First-principles data

AlAuPd₂ (P4/mmm) | PET-OMAD-S (machine-learned potential) | elastic constant C44 72.50 GPa | Poisson's ratio (Hill average) 0.373 | longitudinal speed of sound in a polycrystal 4.335 km/s | transverse speed of sound in a polycrystal 1.950 km/s | elastic Debye temperature 266.8 K
Cu₄MgP₂ (R-3m) | SevenNet-0 (machine-learned potential) | elastic constant C44 16.68 GPa | Poisson's ratio (Hill average) 0.434 | longitudinal speed of sound in a polycrystal 4.775 km/s | transverse speed of sound in a polycrystal 1.627 km/s | elastic Debye temperature 229.9 K
Au₂Mg₂Ca₃P₄ (P-3m1) | MACE-MPA-0+D3(BJ) (machine-learned potential) | elastic constant C44 41.70 GPa | Poisson's ratio (Hill average) 0.290 | longitudinal speed of sound in a polycrystal 5.161 km/s | transverse speed of sound in a polycrystal 2.807 km/s | elastic Debye temperature 341.6 K
TiAgGa (P63/mmc) | MACE-MPA-0 (machine-learned potential) | elastic constant C44 30.02 GPa | Poisson's ratio (Hill average) 0.340 | longitudinal speed of sound in a polycrystal 4.374 km/s | transverse speed of sound in a polycrystal 2.152 km/s | elastic Debye temperature 282.9 K
Ru₂SrO₆ (P6₃/mcm) | DFT (PBEsol) | elastic constant C44 29.96 GPa | Poisson's ratio (Hill average) 0.346 | longitudinal speed of sound in a polycrystal 5.316 km/s | transverse speed of sound in a polycrystal 2.580 km/s | elastic Debye temperature 362.2 K
CaBeO₂ (I-42d) | PET-OMat-S (machine-learned potential) | elastic constant C44 76.71 GPa | Poisson's ratio (Hill average) 0.349 | longitudinal speed of sound in a polycrystal 7.254 km/s | transverse speed of sound in a polycrystal 3.495 km/s | elastic Debye temperature 535.2 K
Lu2TeS (R-3m) | PET-OMat-S (machine-learned potential) | elastic constant C44 57.29 GPa | Poisson's ratio (Hill average) 0.305 | longitudinal speed of sound in a polycrystal 3.748 km/s | transverse speed of sound in a polycrystal 1.987 km/s | elastic Debye temperature 231.2 K
Zn₄Mg₃S₅Se₂ (R3m) | MACE-MPA-0 (machine-learned potential) | elastic constant C44 17.97 GPa | Poisson's ratio (Hill average) 0.325 | longitudinal speed of sound in a polycrystal 5.030 km/s | transverse speed of sound in a polycrystal 2.562 km/s | elastic Debye temperature 302.5 K
NiBaGe₃ (I4mm) | SevenNet-l3i5 (machine-learned potential) | elastic constant C44 22.23 GPa | Poisson's ratio (Hill average) 0.336 | longitudinal speed of sound in a polycrystal 3.669 km/s | transverse speed of sound in a polycrystal 1.824 km/s | elastic Debye temperature 221.3 K
NiCu3Al3 (R3m) | MACE-MPA-0 (machine-learned potential) | elastic constant C44 46.92 GPa | Poisson's ratio (Hill average) 0.336 | longitudinal speed of sound in a polycrystal 5.467 km/s | transverse speed of sound in a polycrystal 2.720 km/s | elastic Debye temperature 383.3 K
PbHgCu₂S₄ (I-42m) | PET-MAD-S 1.6 (machine-learned potential) | elastic constant C44 28.74 GPa | Poisson's ratio (Hill average) 0.356 | longitudinal speed of sound in a polycrystal 3.863 km/s | transverse speed of sound in a polycrystal 1.828 km/s | elastic Debye temperature 217.9 K
AlZnLiBa (R3m) | SevenNet-0 (machine-learned potential) | elastic constant C44 11.31 GPa | Poisson's ratio (Hill average) 0.305 | longitudinal speed of sound in a polycrystal 3.783 km/s | transverse speed of sound in a polycrystal 2.002 km/s | elastic Debye temperature 224.8 K
TaTl₂NaSe₄ (I-42m) | PET-OMat-S (machine-learned potential) | elastic constant C44 0.90 GPa | Poisson's ratio (Hill average) 0.405 | longitudinal speed of sound in a polycrystal 2.009 km/s | transverse speed of sound in a polycrystal 0.804 km/s | elastic Debye temperature 86.64 K
CuCo₇Ta₃Ti (P3m1) | PET-OMat-S (machine-learned potential) | elastic constant C44 52.61 GPa | Poisson's ratio (Hill average) 0.326 | longitudinal speed of sound in a polycrystal 5.112 km/s | transverse speed of sound in a polycrystal 2.599 km/s | elastic Debye temperature 371.7 K
Al₂NiCo₂Ru (P3m1) | PET-OMat-S (machine-learned potential) | elastic constant C44 69.93 GPa | Poisson's ratio (Hill average) 0.305 | longitudinal speed of sound in a polycrystal 6.190 km/s | transverse speed of sound in a polycrystal 3.278 km/s | elastic Debye temperature 475.6 K
sodium hexafluorotantalate (P4₂/mcm) | PET-MAD-S 1.6 (machine-learned potential) | elastic constant C44 0.60 GPa | Poisson's ratio (Hill average) 0.432
ZrHfN₂O (I4mm) | SevenNet-0+D3(BJ) (machine-learned potential) | elastic constant C44 10.46 GPa | Poisson's ratio (Hill average) 0.413 | longitudinal speed of sound in a polycrystal 5.288 km/s | transverse speed of sound in a polycrystal 2.036 km/s | elastic Debye temperature 264.3 K
Hf2Zr3N5 (I4/mmm) | SevenNet-0 (machine-learned potential) | elastic constant C44 73.91 GPa | Poisson's ratio (Hill average) 0.338 | longitudinal speed of sound in a polycrystal 6.455 km/s | transverse speed of sound in a polycrystal 3.194 km/s | elastic Debye temperature 465.5 K
NbSiC2 (P3m1) | PET-OMat-S (machine-learned potential) | elastic constant C44 16.08 GPa | Poisson's ratio (Hill average) 0.373
Zn₆TeS₅ (P31m) | Stillinger-Weber (force field) | elastic constant C44 26.08 GPa | Poisson's ratio (Hill average) 0.333 | longitudinal speed of sound in a polycrystal 5.103 km/s | transverse speed of sound in a polycrystal 2.554 km/s | elastic Debye temperature 307.5 K
In₂Co₂Ir₂ZrHf (P-4m2) | DFT (PBEsol) | elastic constant C44 99.15 GPa | Poisson's ratio (Hill average) 0.333 | longitudinal speed of sound in a polycrystal 4.681 km/s | transverse speed of sound in a polycrystal 2.343 km/s | elastic Debye temperature 310.8 K
Mn₂La₃O₇ (I4/mmm) | DFT (PBEsol) (remark: doubtful) | elastic constant C44 66.60 GPa | Poisson's ratio (Hill average) 0.304 | longitudinal speed of sound in a polycrystal 6.082 km/s | transverse speed of sound in a polycrystal 3.227 km/s | elastic Debye temperature 465.0 K
VLaS₄ (I4₁/a) | PET-OMAD-S (machine-learned potential) | elastic constant C44 13.39 GPa | Poisson's ratio (Hill average) 0.371 | longitudinal speed of sound in a polycrystal 4.361 km/s | transverse speed of sound in a polycrystal 1.974 km/s | elastic Debye temperature 233.3 K
CdAuLa₂Si₂ (P-6m2) | SevenNet-0 (machine-learned potential) | elastic constant C44 23.55 GPa | Poisson's ratio (Hill average) 0.367 | longitudinal speed of sound in a polycrystal 3.754 km/s | transverse speed of sound in a polycrystal 1.722 km/s | elastic Debye temperature 198.8 K